First-principles data

| formula | symmetry | system | functional | remark | substitution energy [eV] |
|---|---|---|---|---|---|
| orthorhombic ordered Sc0.75In0.25N | No. 65 | Hg at the In position (Hg_In), 1/4 substitution | PBE | doubtful: it includes the strain energy of another functional's geometry | 3.1 |
| A-type yttrium oxide | No. 164 | Al at the Y position (Al_Y), 1/18 substitution | r2SCAN | - | 1.9 |
| β-tin silicon | - | Pb on a lattice site (Pb_Si), 1/32 substitution | rVV10 | doubtful: it includes the strain energy of another functional's geometry | 1.0 |
| MgIn2TiN4 | P-6m2 | Ge substituting for In, 1 in 8 | LDA | doubtful: it includes the strain energy of another functional's geometry | -0.3 |
| monoclinic ordered SnS0.25Se1.75 | No. 6 | I at the Se position (I_Se) (site 4 of 7), 1/14 substitution | r2SCAN+D3(BJ) | doubtful | 0.1 |
| hexagonal SrAgAs | No. 194 | Cd at the Ag position (Cd_Ag), 1/8 substitution | PBE | doubtful: it includes the strain energy of another functional's geometry | 0.7 |
| tetragonal PtCuAl4 | No. 123 | Ag at the Cu position (Ag_Cu), 1/4 substitution | PBE | doubtful: it includes the strain energy of another functional's geometry | 0.4 |
| orthorhombic chromium trioxide | No. 40 | F at the O position (F_O) (site 3 of 3), 1/24 substitution | rVV10 | - | -0.1 |
| rhombohedral GaBP2 | No. 160 | Si at the Ga position (Si_Ga), 1/7 substitution | LDA | doubtful: it includes the strain energy of another functional's geometry | 0.3 |
| cubic ordered Al0.75Ga0.25N | No. 221 | Se at the N position (Se_N) (next to 6 Al), 1/16 substitution | LDA | doubtful: it includes the strain energy of another functional's geometry | 7.9 |
| triclinic InAl2Sb3 | No. 1 | Sn at the Al position (Sn_Al) (site 2 of 4), 1/8 substitution | r2SCAN+rVV10 | doubtful: it includes the strain energy of another functional's geometry | 1.1 |
| monoclinic Ga6As5Bi | No. 8 | Ge at the Ga position (Ge_Ga) (site 2 of 6), 1/18 substitution | PBE | doubtful | 0.9 |
| trigonal In6PAs5 | No. 156 | Se at the As position (Se_As) (site 2 of 5), 1/20 substitution | optB88-vdW | doubtful: it includes the strain energy of another functional's geometry | -0.5 |
| tetragonal TaNb2Co3 | No. 123 | vanadium at the Nb position, 1/8 substitution | r2SCAN | - | 0.1 |
| tetragonal gallium arsenide | No. 119 | Sn at the As position (Sn_As), (001)-oriented, in-plane biaxial strain of -3%, 1 of 16 sites doped | MACE-MPA-0 (machine-learned potential) | - | 1.3 |
| tetragonal HfNbC2 | No. 123 | Y at the Hf position (Y_Hf), 1/8 substitution | r2SCAN+SOC | doubtful: it includes the strain energy of another functional's geometry | 1.8 |
| triclinic ordered NbAs0.5P0.5 | No. 1 | Mo at the Nb position (Mo_Nb) (site 2 of 4), 1/12 substitution | r2SCAN | - | 1.0 |
| monoclinic TaNbO5 | No. 6 | Mo at the Nb position (Mo_Nb), 1/4 substitution | AM05 | doubtful: it includes the strain energy of another functional's geometry | 2.4 |
| Rh3Al | P63/mmc | Ga substituting for Al, 1 in 6 | PET-OMAD-S (machine-learned potential) | - | 0.7 |
| trigonal BaSr2Ti3O9 | No. 164 | Cl at the O position (Cl_O) (site 2 of 2), 1/18 substitution | MACE-MPA-0 (machine-learned potential) | - | 2.7 |
| demicheleite-(I) (bismuth sulfoiodide) | - | Hf at the Bi position (Hf_Bi), 1/8 substitution | MACE-MPA-0+D3(BJ) (machine-learned potential) | - | -1.9 |
| 2H-WSe2 | P63/mmc | S substituting for Se, 1 in 16 | optB88-vdW | doubtful: it includes the strain energy of another functional's geometry | -0.8 |
| α-cadmium indium selenide | - | Cl at the Se position (Cl_Se), 1/16 substitution | r2SCAN | - | 0.5 |
| WC-type NbN | P-6m2 | O substituting for N, 1 in 18 | SevenNet-0 (machine-learned potential) | - | -0.8 |